| Compound | Case | Method | Remark | Result |
|---|---|---|---|---|
| amorphous Si3N4 with 4.3 NH2 and 4.3 NH per nm² | inhibitor layer of methanesulfonic acid (bound by MeSO3H + NH2* → CH3SO3* + NH3), 1.16 nm² cell | HSE06-D3(BJ)//r2SCAN+rVV10 | r2SCAN+rVV10 missed its lab check on layers' densities and losses; one patch of a glass that a learned potential made; the slab has a lower form | saturation coverage (until sites run out or further molecules gain over 0.8 eV less than the first) 3.4 molecules per nm² |
| CH<sub>3</sub>N(CH<sub>3</sub>)CH<sub>2</sub>CN(CH<sub>3</sub>)CH<sub>3</sub>(a) → CH<sub>3</sub>N(CH<sub>3</sub>)CH<sub>2</sub>C(a) + N(CH<sub>3</sub>)<sub>2</sub>(a), NiAl(110), Al/Ni termination | - | RPBE//rev-vdW-DF2 | - | activation barrier from the adsorbed reactant 0.45 eV |
| near-interface N_O with added F in a-SiO<sub>2</sub>/a-InGaZnO<sub>4</sub> (model 2) | 3.5 Å into the amorphous InGaZnO4 from interface 1 | DFT (r2SCAN) | one site in one model; the glass itself may hold the carrier; includes a wider rearrangement of the stack; the same calculation in HSE06 missed its lab check | transition level above valence band of amorphous InGaZnO4 (+1/-2) 1.32 eV |
| the reaction CH2C(O)CHC(CH2)O* → CH2C(O)CHC(CH)O* + H* on Rh(211) | - | rev-vdW-DF2 | this method missed its lab check | activation barrier from the adsorbed reactant 0.58 eV |
| polar orthorhombic HfO<sub>2</sub> (S.G. 29, Pca21), 3.12% O site vacancies, uncompensated | (001) film at +2% biaxial strain, Hf32O62 cell, single domain, axis 1 the long one and 3 along the polarization as counted from fluorite | r2SCAN+rVV10 | not checked against measurements | elastic constant C11 299 GPa; elastic constant C22 378 GPa; elastic constant C33 338 GPa; elastic constant C23 107 GPa; elastic constant C13 79 GPa; elastic constant C12 95 GPa |
| Si–N bond scission in aqueous Si(OH)<sub>3</sub>-NHBH<sub>2</sub>, a molecular model of SiBN, by H2O with the aid of H<sub>3</sub>PO<sub>4</sub> | 3 further explicit waters, etchant at 1 mol/L, direct path with no adduct | ωB97M-V/C-PCM//B3LYP-D4 | this method missed its lab check; the change with temperature is unreliable; ωB97M-V's Si-N barriers are far below those from measured etch rates | log10 of the Eyring rate per bond in s⁻¹ (80 °C, 1 mol/L of etchant) -2.6; log10 of the Eyring rate per bond in s⁻¹ (160 °C, 1 mol/L of etchant) -1.5 |
| one Mo atom on free-standing monolayer 1H-MoS2 with Re in place of one Mo | - | HSE06+rVV10 on r2SCAN+rVV10 geometries | the same calculation in r2SCAN+rVV10 missed its lab check; a lower state that displaces an atom of the sheet isn't counted | binding energy (at its deepest site, against the free atom, positive if bound) 2.70 eV; energy relative to an adatom on the pristine sheet (at its deepest site) -1.49 eV |
| gaseous NbF2Cl | name: chlorodifluoroniobium | PBE0-D3(BJ)//ωB97X-D3(BJ) | not checked against measurements | vertical ionization energy 8.66 eV; adiabatic ionization energy 8.34 eV; vertical electron affinity 1.01 eV |
| the gas-phase dissociative electron attachment e⁻ + MoCl3(NH2) → MoCl2(NH2) + Cl⁻ | - | CCSD(T)//ωB97X-D3(BJ) | not checked against measurements | thermochemical threshold energy at 0 K -0.21 eV |
| P–Cl bond in gas-phase PCl | - | CCSD(T)//ωB97X-D3(BJ) | not checked against measurements | bond dissociation energy at 0 K 3.19 eV |
| MgCl2(10-14) | reaction Mg* + 2 Cl* + Hhfac(g) → Mg vacancy + MgCl(hfac)(g) + HCl(g) at a top Mg atom (originally bonded to 5 Cl), 1.56 nm² cell | r2SCAN+rVV10 | this method missed its lab check on which materials etch | overall reaction energy per atom removed 2.68 eV |
| an adlayer of CH3O on Ir(211) | 1.09 nm² cell | rev-vdW-DF2 | - | work function (0.9 per nm²) 5.15 eV; mean Bader charge per adsorbate (0.9 per nm²) -0.39 e; work function (1.8 per nm²) 4.83 eV; mean Bader charge per adsorbate (1.8 per nm²) -0.40 e; work function (3.7 per nm²) 4.25 eV; mean Bader charge per adsorbate (3.7 per nm²) -0.42 e |